{"compound": "rhombohedral HfSnO3", "space_group": "R3m", "method": "r²SCAN", "conduction-band effective mass [mₑ]": 0.40}
{"compound": "LiNiBr4", "space_group": "I-4", "method": "r²SCAN+rVV10", "remark": "not the ground state; doubtful: it relaxed to a cell whose proportions differ from the given one's by over 8%", "conduction-band effective mass [mₑ]": 2.42}
{"compound": "monoclinic In2CdS2Se2", "space_group": "C2", "method": "mTASK", "conduction-band effective mass [mₑ]": 0.27}
{"compound": "trigonal ZnCd5S4Te2", "space_group": "P3m1", "method": "r²SCAN", "remark": "doubtful: the gap is so narrow that the bands may be inverted", "conduction-band effective mass [mₑ]": 0.11}
{"compound": "CaZn3SeTeS2", "space_group": "Pmm2", "method": "HLE16", "conduction-band effective mass [mₑ]": 0.31}
{"compound": "monoclinic Au3AgLi4Se4", "space_group": "C2/m", "method": "PBEsol", "conduction-band effective mass [mₑ]": 0.27}
{"compound": "monoclinic Al2P2SeS5", "space_group": "Cm", "method": "HSE06+D3(BJ)", "conduction-band effective mass [mₑ]": 0.37}
{"compound": "hexagonal Ta4Sr2Ca3Ba3O18", "space_group": "P-6", "method": "SG4", "conduction-band effective mass [mₑ]": 1.54}
{"compound": "YLuPSbO8", "space_group": "I-4m2", "method": "TASK", "conduction-band effective mass [mₑ]": 0.79}
{"compound": "rhombohedral Sn2BiNaO6", "space_group": "R3", "method": "WC", "conduction-band effective mass [mₑ]": 0.95}
{"compound": "rhombohedral TiBi2CaO6", "space_group": "R3", "method": "r²SCAN+D3(BJ)-ATM", "conduction-band effective mass [mₑ]": 1.62}
{"compound": "Y4GaN5", "space_group": "C2/m", "method": "r²SCAN", "conduction-band effective mass [mₑ]": 0.30}
{"compound": "orthorhombic AgBaAsO4", "space_group": "Cmcm", "method": "r²SCAN", "conduction-band effective mass [mₑ]": 0.38}
{"compound": "SrSiO3", "space_group": "P212121", "method": "TASK", "conduction-band effective mass [mₑ]": 0.48}
{"compound": "KNa2H2F", "space_group": "Amm2", "method": "HSE06", "conduction-band effective mass [mₑ]": 0.70}
{"compound": "orthorhombic AgScBaTeSe2", "space_group": "Cmc2_1", "method": "r²SCAN", "conduction-band effective mass [mₑ]": 0.73}
{"compound": "MgPbSe2", "space_group": "P-3m1", "method": "WC", "conduction-band effective mass [mₑ]": 0.27}
{"compound": "monoclinic Hg3PClI2", "space_group": "Pm", "method": "SCAN+rVV10", "conduction-band effective mass [mₑ]": 0.15}
{"compound": "monoclinic Ag2Ba2S2Se", "space_group": "C2/m", "method": "PBEsol", "remark": "doubtful", "conduction-band effective mass [mₑ]": 0.26}
{"compound": "orthorhombic Cd2BeO3", "space_group": "Imm2", "method": "r²SCAN+rVV10", "conduction-band effective mass [mₑ]": 0.20}
{"compound": "CsKTa2O6", "space_group": "Fm-3m", "method": "PBEsol", "conduction-band effective mass [mₑ]": 0.39}
{"compound": "monoclinic V2Ca2O7", "space_group": "C2/m", "method": "r²SCAN", "remark": "doubtful", "conduction-band effective mass [mₑ]": 2.10}
{"compound": "orthorhombic AgLi3Ba4Sb4", "space_group": "Imm2", "method": "r²SCAN+rVV10", "remark": "doubtful", "conduction-band effective mass [mₑ]": 0.34}
{"compound": "trigonal PtKRbC2", "space_group": "P3m1", "method": "LDA", "conduction-band effective mass [mₑ]": 0.25}
{"compound": "tetragonal Na4Fr4Te3Se", "space_group": "I4mm", "method": "r²SCAN", "conduction-band effective mass [mₑ]": 0.22}
{"compound": "trigonal Ba3SSe2", "space_group": "P-3m1", "method": "vdW-DF3-opt2", "conduction-band effective mass [mₑ]": 0.41}
{"compound": "orthorhombic Cd3Zn2S2Te3", "space_group": "Imm2", "method": "r²SCAN", "conduction-band effective mass [mₑ]": 0.12}
{"compound": "tetragonal Mg5SrN2Sb2", "space_group": "I4/mmm", "method": "MGGAC", "conduction-band effective mass [mₑ]": 0.17}
{"compound": "monoclinic GaAlK2S4", "space_group": "C2", "method": "PBEsol+SOC", "conduction-band effective mass [mₑ]": 0.34}
{"compound": "cubic PdZrBa2O6", "space_group": "Fm-3m", "method": "LDA", "remark": "doubtful", "conduction-band effective mass [mₑ]": 0.39}
{"compound": "CdHg2ZnS4", "space_group": "P3m1", "method": "r²SCAN", "conduction-band effective mass [mₑ]": 0.08}
{"compound": "rhombohedral Mg3Ba3Sb2AsH3", "space_group": "R3", "method": "TM", "conduction-band effective mass [mₑ]": 0.27}